Crystal; Symmetry; System; Method; Remark; Distance between the Sn-O neighbours that the load stretches most (at 25% tensile strain) [Å]; Distance between the Sn-O neighbours that the load stretches most (at 27.5% tensile strain) [Å]; Distance between the Sn-O neighbours that the load stretches most (at 30% tensile strain) [Å]; Distance between the Sn-O neighbours that the load stretches most (at 32.5% tensile strain) [Å]; Distance between the Sn-O neighbours that the load stretches most (at 35% tensile strain) [Å]
SnO₂; P4₂/mnm; rutile structure, uniaxial tensile stress along [100]; r2SCAN; past the first instability in r2SCAN; 2.323; 2.367; 2.413; 2.459; 2.509